Calculated properties

Task: estimate the GGA-PBEsol result for GaInN2 (Cm) ([010] axis strained uniaxially by -1.5%).
Answer: energy relative to the unstrained cell 1.948 meV/atom and uniaxial stress, positive in tension -3.090 GPa